{"compound": "reaction SiH2OC(CH3)(CHC(CH3)(O))* → acac* + SiH2* on Ni/Si-terminated NiSi(010) (axes b < a < c)", "system": "acac: acetylacetonate", "method": "r2SCAN+rVV10//rev-vdW-DF2", "remark": "the same calculation in rev-vdW-DF2 missed its lab check", "activation barrier from the adsorbed reactant [eV]": 0.13}
{"compound": "O vacancy with added H and F near the interface of amorphous SiO2 on amorphous InGaZnO4", "system": "0.8 Å into the amorphous InGaZnO4 from interface 1", "method": "HISS", "remark": "one site in one model; a lower structure may be missing; not checked against measurements", "binding energy (positive if bound) relative to a free H atom and a free F atom (charge +2 before and after) [eV]": 7.97, "binding energy (positive if bound) relative to a free H atom and a free F atom (Fermi level at the VBM of amorphous InGaZnO4) [eV]": 7.97, "binding energy (positive if bound) relative to a free H atom and a free F atom (Fermi level at mid-gap of amorphous InGaZnO4) [eV]": 7.97, "binding energy (positive if bound) relative to a free H atom and a free F atom (Fermi level at the CBM of amorphous InGaZnO4) [eV]": 7.97}
{"compound": "AlMe3 adsorbed on α-cristobalite SiO2(101) with 4.9 F per nm²", "system": "coverage 0.61 per nm², intact", "method": "RPBE-D3//r2SCAN+rVV10", "remark": "not checked against measurements", "adsorption energy (against half a free Al2Me6 molecule) [eV]": 0.03}
{"compound": "a-InGaZnO4 obtained at a quenching rate of 3 K ps⁻¹", "system": "In atom (neighbours O at 2.07, 2.09, 2.12 and 2.26 Å; nearest metal Ga at 2.81 Å; 2.02 Å from the defect) at an O vacancy holding one H (charge 0; as H on metal; the missing O was bonded to 2 In, 1 Ga and 1 Zn; nearest metals Zn at 1.9 Å, Ga at 1.9 Å, In at 2.0 Å, In at 2.4 Å and Zn at 3.2 Å)", "method": "HSE06 on r2SCAN geometries", "remark": "a learned potential made the glass; it may ionize in a larger cell; this form is never the stable one in HSE06", "net s spin on the atom (in its PAW sphere) [electrons]": 0.059, "net p spin on the atom (in its PAW sphere) [electrons]": 0.054, "net d spin on the atom (in its PAW sphere) [electrons]": 0.016}
{"compound": "CH3CO(a) → CH3(a) + CO(a) on the molybdenum (111) surface", "method": "harmonic transition-state theory on optB88-vdW//rev-vdW-DF2", "remark": "the same calculation in rev-vdW-DF2 missed its lab check on barriers", "log10 of the forward rate constant in s⁻¹ (200 °C)": 6.5, "log10 of the forward rate constant in s⁻¹ (300 °C)": 7.7, "log10 of the forward rate constant in s⁻¹ (400 °C)": 8.6, "log10 of the backward rate constant in s⁻¹ (300 °C, per site at unit coverages)": 3.8}
{"compound": "single Cr atom on suspended single-layer 1T-HfSe2 with one V_Se in the top face", "system": "where it lands from above", "method": "r2SCAN+rVV10", "remark": "this method missed its lab check", "height above the sheet's mid-plane [Å]": 1.95}
{"compound": "(Al + Ta)-doped rutile TiO2 (8-f.u. cell, Ti sites substituted with 2 Al and 2 Ta)", "system": "lowest arrangement found, stress-free, space group Imma, the ideal rutile cell's axes a ≤ b", "method": "PBEsol on r2SCAN+rVV10 geometries", "remark": "not checked against measurements", "mean Born effective charge of Ta along a [e]": 7.73, "mean Born effective charge of Ta along b [e]": 7.73, "mean Born effective charge of Ta along c [e]": 7.13, "mean Born effective charge of O along a [e]": -2.71, "mean Born effective charge of O along b [e]": -2.71, "mean Born effective charge of O along c [e]": -3.21}
{"compound": "Li2MgIn", "space_group": "Fm-3m", "system": "r2SCAN structure", "method": "r2SCAN + Boltzmann transport with a constant mean free path", "remark": "not checked against measurements", "transverse orbital magnetoresistance Δρ/ρ (averaged over three axes, with field times mean free path at 100 T nm) [%]": 0.73, "transverse orbital magnetoresistance Δρ/ρ (averaged over three axes, with field times mean free path at 1000 T nm) [%]": 28, "longitudinal orbital magnetoresistance Δρ/ρ (averaged over three axes, with field times mean free path at 100 T nm) [%]": 0.38, "longitudinal orbital magnetoresistance Δρ/ρ (averaged over three axes, with field times mean free path at 1000 T nm) [%]": 15}
{"compound": "4H-SiC", "space_group": "P63mc", "system": "B migration by the vacancy mechanism, path: the lowest for long-range travel within one plane, on C's site, paired with a vacancy of C, charge -1", "method": "r2SCAN", "remark": "not checked against measurements", "migration barrier [eV]": 4.21}
{"compound": "bare Cu(111)", "system": "reaction [C6H6N]* + Ru(EtCp)2 → EtCp* + [C6H6N]Ru(EtCp) (Ru(EtCp)2 = bis(ethylcyclopentadienyl)ruthenium) at a full inhibitor layer of aniline (bound by aniline → C6H6N* + ½ H2; 5.4 per nm²), less one molecule per cell,, 1.48 nm² cell", "method": "optB88-vdW//r2SCAN+rVV10", "remark": "not checked against measurements; a surface atom is drawn up, over an unknown barrier", "reaction energy (from the separated reactants to the separated products) [eV]": 3.90}
{"compound": "bare (100)-oriented silicon surface with asymmetric dimers in a primitive (2×2) pattern", "system": "Ti atom (in I3Ti; bonded to 3 I, and to 3 Si of the surface) of reacted TiI4 (split into I3Ti (on Si) and I (on Si)), coverage 0.85 per nm²", "method": "PBEsol ΔSCF on r2SCAN+rVV10 geometries", "remark": "its lab check passed, but had no case like this; its calibration, in a metal, may not carry over; other products may be lower; less sure, as electrons probably drifted into a level that the hole pulls down; less sure for a transition metal in a compound", "core-level Ti 2p3/2 binding energy (from the vacuum level of the adsorbate-free surface, calibrated to one measured line) [eV]": 459.91}
{"compound": "gas-phase reaction AlMe2Cl(CO) → AlMe2Cl + CO", "method": "a collision-limit estimate on r2SCAN-D4//PBE0-D3(BJ)", "remark": "not checked against measurements", "log10 of an upper bound on the high-pressure rate constant in s⁻¹ (200 °C)": 12.8}
{"compound": "Si-O scission by HF2⁻(aq) in Si(OH)3-OTi(OH)3 (Ti silicate cluster)", "system": "3 further explicit waters, etchant at 1 mol/L, associative path", "method": "PBE0-D3(BJ)/SMD//B3LYP-D4", "remark": "this method missed its lab check; the metal has fewer neighbors than in many solids, so may react far more easily than its film; the metal may hold too few waters; forms with a further bridge, which can be much lower, were left out", "Gibbs energy barrier at 25 °C (largest rise from the reactants or any minimum reached first) [kJ/mol]": 54.0, "log10 of the Eyring rate per bond in s⁻¹ (25 °C, 1 mol/L of etchant)": 3.3}
{"compound": "a-In–Ga–Zn–O with cation ratio In:Ga:Zn = 1:1:4", "system": "Zn atom (with a share of the trapped electrons; neighbours O at 1.91, 2.01 and 2.04 Å; nearest metal Ga at 2.50 Å; 3.28 Å from the defect) at interstitial H (charge -1; as a hydroxyl; nearest metals Zn at 2.5 Å, Zn at 2.5 Å, Zn at 2.5 Å, Zn at 2.6 Å and Zn at 3.1 Å)", "method": "HSE06 on r2SCAN geometries", "remark": "such values missed their lab check; a learned potential made the glass; metals trap two of the electrons, and in HSE06 such forms are almost never as stable as charge +1; the sign means little, as η is near 1", "quadrupole coupling C_Q of ⁶⁷Zn [MHz]": -12.3, "field-gradient asymmetry η": 0.98}
{"compound": "Lu atom adsorbed on the mixed Lu–Si termination of CrB-type LuSi(001)", "system": "ideal cut", "method": "r2SCAN", "remark": "this method missed its lab check on pure metals' adatoms; uses lower magnetic states in which it wasn't relaxed; this ideal face wouldn't be stable in equilibrium", "migration barrier (along [100]) [eV]": 1.58, "activation energy of diffusion, formation plus migration (along [100], stoichiometric crystal at 300 °C) [eV]": 3.22, "migration barrier (across [100]) [eV]": 1.61, "activation energy of diffusion, formation plus migration (across [100], stoichiometric crystal at 300 °C) [eV]": 3.25}
{"compound": "hydrogen-covered silicon (001)-2×1 surface with a single subsurface phosphorus atom immediately under the reacting site", "system": "reaction SiCl2(g) + H* → SiHCl2* (insertion in a surface bond) at a surface Si atom, 2.36 nm² cell", "method": "transition-state theory on r2SCAN+rVV10", "remark": "not checked against measurements; a barrierless path may exist; its electronic state is in doubt; other bonds change too", "log10 of the rate of crossing the barrier in s⁻¹ (from the gas at 1 Torr, per free site, 600 °C)": 4.3, "log10 of the rate of crossing the barrier in s⁻¹ (from the gas at 1 Torr, per free site, 800 °C)": 3.9, "log10 of the rate of crossing the barrier in s⁻¹ (from the gas at 1 Torr, per free site, 1000 °C)": 3.7}
{"compound": "cubic RhAl (rhodium aluminide)", "space_group": "Pm-3m, cubic", "system": "self-supporting film (orientation (110), thickness 1.05 nm), 5 atomic layers, with 8 O atoms/nm² adsorbed in an ordered layer on the top face, 300 K, current along [001]", "method": "RPBE on rescaled r2SCAN geometries", "remark": "not checked against measurements", "ballistic conductance per width [G₀/nm]": 8.27, "ballistic conductance per cross-sectional area [×10¹⁵ S/m²]": 0.601, "ratio to the bulk's ballistic conductance per area": 1.25, "ratio to the bulk's conductivity (at the same constant relaxation time)": 0.860, "ratio to the clean film's ballistic conductance (along the same crystal direction)": 0.918}
{"compound": "substrate-free ZrO2 film 6 cation layers thick, cut parallel to the (100) plane of the antipolar Pbca crystal", "system": "indexed on a 10.1 × 5.3 × 5.1 Å cell, with 1 × (3 O replaced by 2 N) on each face per 27 Å² cell", "method": "r2SCAN+rVV10", "remark": "not checked against measurements", "mean bond length of N bound to 4 cations (inside the film) [Å]": 2.09, "mean Bader charge of N bound to 4 cations (inside the film) [e]": -1.56}
{"compound": "lanthanum-doped zinc blende Al0.67Sc0.33N, 2.08 at.% on the cation sublattice", "system": "stress-free, one quasi-random Al31Sc16LaN48 cell", "method": "PBEsol", "remark": "not checked against measurements", "energy relative to the wurtzite phase [meV per formula unit]": 109.7}
{"compound": "gas-phase dissociative ionization e⁻ + AlCl(NEt2) → Al(NEt2)⁺ + Cl + 2 e⁻", "method": "PBE0-D3(BJ)//ωB97X-D3(BJ)", "remark": "not checked against measurements", "thermochemical threshold energy at 0 K [eV]": 10.90}
{"compound": "amorphous Al2O3 with 7.2 OH per nm²", "system": "reaction O-H* + CoCp(CO)2 → O-Co(CO)2* + CpH (CoCp(CO)2 = dicarbonyl(cyclopentadienyl)cobalt), 1.11 nm² cell, gas at 10 Pa", "method": "transition-state theory on rev-vdW-DF2//r2SCAN+rVV10", "remark": "this method missed its lab check on sticking probabilities; includes a surface proton's move; one patch of a glass that a learned potential made; the slab has a lower form", "Arrhenius activation energy of the reaction from the adsorbed state (250 °C) [eV]": 1.31, "log10 of the rate constant of the reaction from the adsorbed state in s⁻¹ (250 °C)": 0.2}
{"compound": "B-ditantalum pentoxide", "system": "As substituting for Ta, in the growth that favours it most, with chemical potentials relative to the elements of -2.57 eV for As and -8.07 eV for Ta", "method": "r2SCAN with HSE06 band edges + a polaron self-interaction correction", "remark": "not checked against measurements", "formation energy with Fermi level at valence band top (charge +1) [eV]": 0.98}
{"compound": "[Hf(C2H5NO2)(OH)4(H2O)](aq)", "system": "octahedral, singlet, ligand bound by 1 carboxyl O, protonated at amine N; ligand, in any protonation state: glycinate", "method": "B3LYP-D4/C-PCM with 12 explicit outer waters", "mean bond length from Hf to the ligand's carboxyl O [Å]": 2.189, "mean bond length from Hf to hydroxide [Å]": 2.065, "mean bond length from Hf to water [Å]": 2.316, "number of hydrogen bonds donated to the outer waters": 6, "number of hydrogen bonds accepted from the outer waters": 6}
{"compound": "clean TiN(100) surface", "system": "1-hexyne adsorbed, 1.16 nm² cell", "method": "RPBE//r2SCAN+rVV10", "remark": "not checked against measurements", "molecular adsorption energy (negative if bound) [eV]": 0.28}
{"compound": "tetragonal (P42/nmc) Hf0.5Zr0.5O2 with Al on 6.25% of the cation sites and compensating vacancies on 1.56% of the O sites", "system": "clamped to the polar phase's (111) plane at -3% biaxial strain, in its own lowest orientation, one quasi-random Hf15Zr15Al2O63 cell", "method": "r2SCAN+rVV10", "remark": "this method missed its lab check; the tetragonal cell is distorted, and is tetragonal only on average; functionals disagree widely", "mean static permittivity (at fixed strain)": 25.5, "static permittivity normal to the film (at fixed strain, with its fourfold axis at about 55° to the film's normal)": 23.1, "lowest principal static permittivity (at fixed strain)": 17.2, "middle principal static permittivity (at fixed strain)": 27.6, "highest principal static permittivity (at fixed strain)": 31.6}
{"compound": "pair of neutral Cr and Rh atoms in vacuum", "system": "lowest electronic state found, classical scattering by the repulsive part of the potential, by centre-of-mass energy", "method": "scalar-relativistic r2SCAN", "remark": "not checked against measurements", "momentum-transfer cross section (at 100 eV) [Å²]": 3.66, "momentum-transfer cross section (at 300 eV) [Å²]": 2.38, "momentum-transfer cross section (at 1000 eV) [Å²]": 1.36, "momentum-transfer cross section (at 3000 eV) [Å²]": 0.716}
{"compound": "elementary step CH2CH* → CH2C* + H* on the Al-terminated (110) surface of γ-TiAl", "method": "optB88-vdW//rev-vdW-DF2", "remark": "the same calculation in rev-vdW-DF2 missed its lab check", "activation barrier from the adsorbed reactant [eV]": 0.33}
{"compound": "amorphous Si3N4 with 4.3 NH2 and 4.3 NH per nm²", "system": "reaction N-H* + HfCl4 → N-HfCl3* + HCl at a full inhibitor layer of 1,2-ethanedithiol (bound by ethanedithiol + NH2* → C2H5S2* + NH3; 3.4 per nm²), 1.16 nm² cell, gas at 10 Pa", "method": "transition-state theory on r2SCAN+rVV10", "remark": "not checked against measurements; from a constrained structure, not a true saddle; its edge-sharing tetrahedra may be unusually reactive; one patch of a glass that a learned potential made; the reference layer relaxed to a lower form; the slab has a lower form; with estimated vibrations", "log10 of the net rate per site in s⁻¹, ignoring competing reactions (150 °C)": -11.7, "log10 of the net rate per site in s⁻¹, ignoring competing reactions (250 °C)": -9.1, "log10 of the net rate per site in s⁻¹, ignoring competing reactions (350 °C)": -8.0}
{"compound": "F on O's site in amorphous In-Zn oxide (In:Zn = 1:1)", "system": "at an O site originally bonded to Zn at 1.97 Å, In at 2.17 Å, In at 2.17 Å, In at 2.22 Å, Fermi level at the conduction band minimum, against ½F2 and ½O2", "method": "r2SCAN", "remark": "a learned potential made the glass; not checked against measurements; one site in one model", "formation energy (charge +1) [eV]": -1.65}
{"compound": "an isolated pair of neutral Be and Zn atoms", "system": "lowest electronic state found", "method": "scalar-relativistic r2SCAN", "energy of the next electron configuration found above the lowest (1.4 Å apart) [eV]": 0.68, "energy of the next electron configuration found above the lowest (1.5 Å apart) [eV]": 0.68, "energy of the next electron configuration found above the lowest (1.6 Å apart) [eV]": 0.42, "energy of the next electron configuration found above the lowest (1.8 Å apart) [eV]": 0.02, "energy of the next electron configuration found above the lowest (2 Å apart) [eV]": 0.41, "energy of the next electron configuration found above the lowest (2.2 Å apart) [eV]": 0.76}
{"compound": "the (1 1 -2 12)[1-100] symmetric tilt grain boundary in hcp Ru", "method": "r2SCAN", "remark": "not checked against measurements", "work of separation to the crystal's plain, relaxed faces [J/m²]": 4.34, "work of cleaving the perfect crystal on the boundary's planes [J/m²]": 6.42}
{"compound": "reactant complex (RC) for the ligand-exchange reaction AlF3 + Zn(C2H5)2 → Al(C2H5)F2 + Zn(C2H5)F in the gas phase", "system": "singlet", "method": "ωB97X-D3(BJ)", "Zn-F distance (bond that the reaction forms) [Å]": 2.66, "Zn-F Mayer bond order (bond that the reaction forms)": 0.07}